{"formula": "MgTa₃Fe₈", "sg": "R3m", "xc": "EAM (force field)", "shear modulus (Hill average) [GPa]": 89.73, "Young's modulus (Hill average) [GPa]": 234.3, "elastic constant C11 [GPa]": 323.4, "elastic constant C12 [GPa]": 142.0, "elastic constant C13 [GPa]": 135.7, "elastic constant C33 [GPa]": 332.8}
{"formula": "BiCsSe₂", "sg": "R3̄m", "xc": "PET-OMat-S (machine-learned potential)", "shear modulus (Hill average) [GPa]": 14.94, "Young's modulus (Hill average) [GPa]": 38.51, "elastic constant C11 [GPa]": 53.62, "elastic constant C12 [GPa]": 14.20, "elastic constant C13 [GPa]": 21.95, "elastic constant C33 [GPa]": 50.27}
{"formula": "CO₂ (carbon dioxide)", "sg": "P4₂/mnm", "case": "at 4 GPa", "xc": "rVV10", "shear modulus (Hill average) [GPa]": 10.58, "Young's modulus (Hill average) [GPa]": 28.76, "elastic constant C11 [GPa]": 37.82, "elastic constant C12 [GPa]": 33.51, "elastic constant C13 [GPa]": 29.04, "expt.": "CO2 (solid, Pa-3) at ambient pressure: Young's modulus = 13.12 GPa (80 K)"}
{"formula": "GeGaBiSe", "sg": "P3m1", "xc": "PET-OMat-S+D3(BJ) (machine-learned potential)", "shear modulus (Hill average) [GPa]": 17.20, "Young's modulus (Hill average) [GPa]": 43.79, "elastic constant C11 [GPa]": 73.53, "elastic constant C12 [GPa]": 23.85, "elastic constant C13 [GPa]": 19.73, "elastic constant C33 [GPa]": 35.60}
{"formula": "WRu₃", "sg": "Imm2", "xc": "PET-OMat-S (machine-learned potential)", "shear modulus (Hill average) [GPa]": 125.2, "Young's modulus (Hill average) [GPa]": 325.9, "Poisson's ratio (Hill average)": 0.302, "longitudinal speed of sound in a polycrystal [km/s]": 5.599, "transverse speed of sound in a polycrystal [km/s]": 2.983, "elastic Debye temperature [K]": 408.1}
{"formula": "CdZnSeTe", "sg": "Pmm2", "xc": "r2SCAN", "shear modulus (Hill average) [GPa]": 19.84, "Young's modulus (Hill average) [GPa]": 52.65, "Poisson's ratio (Hill average)": 0.327, "longitudinal speed of sound in a polycrystal [km/s]": 3.711, "transverse speed of sound in a polycrystal [km/s]": 1.882}
{"formula": "Hf₅MoCu₂", "sg": "I4/mmm", "xc": "MACE-MPA-0 (machine-learned potential)", "shear modulus (Hill average) [GPa]": 29.29, "Young's modulus (Hill average) [GPa]": 81.60, "elastic constant C11 [GPa]": 164.8, "elastic constant C12 [GPa]": 96.51, "elastic constant C13 [GPa]": 121.4, "elastic constant C33 [GPa]": 135.9}
{"formula": "In3Ga2N4As", "sg": "I-4m2", "xc": "PET-OMat-S (machine-learned potential)", "shear modulus (Hill average) [GPa]": 27.01, "Young's modulus (Hill average) [GPa]": 74.70, "elastic constant C11 [GPa]": 166.3, "elastic constant C12 [GPa]": 63.96, "elastic constant C13 [GPa]": 90.06, "elastic constant C33 [GPa]": 135.3}
{"formula": "Mo5Pt4Mn", "sg": "P4/mmm", "xc": "MACE-MPA-0 (machine-learned potential)", "shear modulus (Hill average) [GPa]": 111.0, "Young's modulus (Hill average) [GPa]": 291.8, "elastic constant C11 [GPa]": 425.8, "elastic constant C12 [GPa]": 172.1, "elastic constant C13 [GPa]": 186.6, "elastic constant C33 [GPa]": 405.8}
{"formula": "TaW₄MoC₆", "sg": "P3m1", "xc": "PET-MAD-S 1.6 (machine-learned potential)", "shear modulus (Hill average) [GPa]": 40.54, "Young's modulus (Hill average) [GPa]": 115.3, "elastic constant C11 [GPa]": 290.4, "elastic constant C12 [GPa]": 186.2, "elastic constant C13 [GPa]": 242.3, "elastic constant C33 [GPa]": 401.7}
{"formula": "AgHgPS₂O₂", "sg": "C2", "xc": "MACE-MPA-0 (machine-learned potential)", "shear modulus (Hill average) [GPa]": 8.17, "Young's modulus (Hill average) [GPa]": 22.06, "Poisson's ratio (Hill average)": 0.351, "longitudinal speed of sound in a polycrystal [km/s]": 2.661, "transverse speed of sound in a polycrystal [km/s]": 1.276, "elastic Debye temperature [K]": 155.8}
{"formula": "Nb₃Pd", "sg": "Pm3̄n", "xc": "SevenNet-0 (machine-learned potential)", "shear modulus (Hill average) [GPa]": 39.81, "Young's modulus (Hill average) [GPa]": 111.8, "elastic constant C11 [GPa]": 292.5, "elastic constant C12 [GPa]": 144.9, "elastic constant C44 [GPa]": 25.67, "Poisson's ratio (Hill average)": 0.404}
{"formula": "Co₄PtPd₄", "sg": "I4/mmm", "xc": "MACE-MPA-0 (machine-learned potential)", "shear modulus (Hill average) [GPa]": 82.39, "Young's modulus (Hill average) [GPa]": 215.6, "elastic constant C11 [GPa]": 313.7, "elastic constant C12 [GPa]": 95.51, "elastic constant C13 [GPa]": 152.1, "elastic constant C33 [GPa]": 261.0}
{"formula": "AgPd₄Sn", "sg": "F4̄3m", "case": "on the lattice of AgCu4Sn", "xc": "SevenNet-l3i5 (machine-learned potential)", "shear modulus (Hill average) [GPa]": 49.94, "Young's modulus (Hill average) [GPa]": 143.7, "elastic constant C11 [GPa]": 418.6, "elastic constant C12 [GPa]": 372.7, "elastic constant C44 [GPa]": 83.49, "Poisson's ratio (Hill average)": 0.438}
{"formula": "Na4NpO5", "sg": "I4/m", "xc": "r2SCAN", "remark": "doubtful", "shear modulus (Hill average) [GPa]": 39.62, "Young's modulus (Hill average) [GPa]": 96.28, "elastic constant C11 [GPa]": 72.75, "elastic constant C12 [GPa]": 30.87, "elastic constant C13 [GPa]": 41.00, "elastic constant C33 [GPa]": 183.4}
{"formula": "CrV₂NbN₄", "sg": "C2/m", "xc": "MACE-MPA-0 (machine-learned potential)", "shear modulus (Hill average) [GPa]": 77.55, "Young's modulus (Hill average) [GPa]": 200.4, "Poisson's ratio (Hill average)": 0.292, "longitudinal speed of sound in a polycrystal [km/s]": 6.228, "transverse speed of sound in a polycrystal [km/s]": 3.374, "elastic Debye temperature [K]": 534.5}
{"formula": "CsSrSb", "sg": "P6₃/mmc", "xc": "LDA", "shear modulus (Hill average) [GPa]": 21.06, "Young's modulus (Hill average) [GPa]": 51.00, "elastic constant C11 [GPa]": 59.59, "elastic constant C12 [GPa]": 20.18, "elastic constant C13 [GPa]": 15.31}
{"formula": "Zr₈NiPtGa₂", "sg": "P422", "xc": "MACE-MPA-0 (machine-learned potential)", "shear modulus (Hill average) [GPa]": 37.43, "Young's modulus (Hill average) [GPa]": 100.9, "elastic constant C11 [GPa]": 164.0, "elastic constant C12 [GPa]": 104.3, "elastic constant C13 [GPa]": 78.54, "elastic constant C33 [GPa]": 150.6}
{"formula": "GaAl4BP6", "sg": "P3m1", "xc": "GFN1-xTB (tight binding)", "shear modulus (Hill average) [GPa]": 39.12, "Young's modulus (Hill average) [GPa]": 100.7, "elastic constant C11 [GPa]": 132.0, "elastic constant C12 [GPa]": 56.97, "elastic constant C13 [GPa]": 43.12, "elastic constant C33 [GPa]": 161.7}
{"formula": "Mg₃Y₂Co₂", "sg": "Cmmm", "xc": "PET-OMat-S (machine-learned potential)", "shear modulus (Hill average) [GPa]": 27.57, "Young's modulus (Hill average) [GPa]": 69.49, "Poisson's ratio (Hill average)": 0.261, "longitudinal speed of sound in a polycrystal [km/s]": 4.592, "transverse speed of sound in a polycrystal [km/s]": 2.613, "elastic Debye temperature [K]": 310.2}
{"formula": "SnPb2Si13", "sg": "P-42m", "xc": "PBEsol", "shear modulus (Hill average) [GPa]": 44.70, "Young's modulus (Hill average) [GPa]": 112.0, "elastic constant C11 [GPa]": 120.0, "elastic constant C12 [GPa]": 53.62, "elastic constant C13 [GPa]": 53.35, "elastic constant C33 [GPa]": 120.9}
{"formula": "Nb₂Ru₃", "sg": "I4/mmm", "xc": "MACE-MPA-0 (machine-learned potential)", "shear modulus (Hill average) [GPa]": 46.26, "Young's modulus (Hill average) [GPa]": 129.6, "elastic constant C11 [GPa]": 278.2, "elastic constant C12 [GPa]": 256.5, "elastic constant C13 [GPa]": 163.8, "elastic constant C33 [GPa]": 262.9}
{"formula": "Pb₄GeS₂Se₃", "sg": "R3̄m", "xc": "PET-OMat-S (machine-learned potential)", "shear modulus (Hill average) [GPa]": 26.02, "Young's modulus (Hill average) [GPa]": 66.04, "elastic constant C11 [GPa]": 78.97, "elastic constant C12 [GPa]": 24.10, "elastic constant C13 [GPa]": 38.03, "elastic constant C33 [GPa]": 71.47}
{"formula": "Sr₄Al₆O₁₂S", "sg": "I4̄3m", "xc": "PBEsol", "shear modulus (Hill average) [GPa]": 28.54, "Young's modulus (Hill average) [GPa]": 77.21, "elastic constant C11 [GPa]": 117.1, "elastic constant C12 [GPa]": 72.40, "elastic constant C44 [GPa]": 33.63}